Calculated properties

NaBiTi2O6 (sodium bismuth titanate) (P4mm, No. 99), Si at the Bi position, 1-in-4 replacement; DFT-HSE06; calculated width of the largest electronic gap close to EF 3.683 eV; calculated E_gap (HOMO-LUMO) 0.000 eV; total spin magnetic moment of the cell 1 Bohr magnetons; highest spin moment of any atom 0.131 Bohr magnetons [observed: undoped Na0.5Bi0.5TiO3 (alloy, R3c): optical gap 3.03 eV (ceramic, direct-gap Tauc plot, UV-visible Tauc plot)]
TiZrHf2Se8 (P2, No. 3), 2D sheet, 1L; r2SCAN+D3(BJ); ionization energy 5.77 eV
Mg2BaGe2 (I4/mmm, No. 139), Pb at the Mg position, 1-in-10 replacement; DFT-r2SCAN; electronic density of states near the Fermi level (within about 0.4 eV) 0.347 states/eV per atom
Mg3RhCu2 (P-3m1), (10-10) surface, 15.2 Å film; DFT-r2SCAN; work function Φ 3.82 eV
SnAgPd2 (P4/mmm, No. 123), neutral He in an interstitial position, 32-atom supercell, referenced to the pure elements; DFT-PBEsol; ΔEf 2.90 eV
AuCu2Y3 (P4/mmm, No. 123); DFT-PBEsol; elastic constant C44 38.54 GPa
GaCo2Cr (P4/mmm, No. 123), neutral H in an interstitial position, 32-atom supercell; DFT-PBEsol; electronic density of states near the Fermi level (within about 0.4 eV) 0.837 states/eV per atom
ZnNiYSi2 (I-4m2, No. 119), (100) slab, d_slab = 5.9 Å; DFT-r2SCAN; electronic density of states near the Fermi level (within about 0.2 eV) 0.539 states/eV per atom
alpha′-Ag3In (Pm-3m), Li substituting for In, 1 in 8; DFT-r2SCAN (remark: doubtful); substitution energy E_sub -0.59 eV
PtRhWV (Pmmm, No. 47), Re at the W position, 1-in-8 replacement; DFT-r2SCAN; a 3.793 Å; b 3.839 Å; c lattice constant 3.916 Å; average distance from the dopant site to its 12 nearest neighbors 2.707 Å; ΔV_atom/V_atom -0.258 %
Pd8V (I4/mmm, No. 139), Pt at the Pd position (next to 10 Pd and 2 V), 1-in-24 replacement; r2SCAN+SOC (remark: doubtful: it includes the strain energy of another functional's geometry); substitution energy E_sub -0.23 eV
Sc8Ta (I4/mmm), (001) surface, 4.5 Å film; DFT-PBEsol; surface energy γ 1.22 J m-2